Computed values

In2AlGaS4 [C2], at 4 GPa
functional: TASK
remark: doubtful: the gap is so narrow that the bands may be crossed or inverted
calculated E_g^dir: 0.115 eV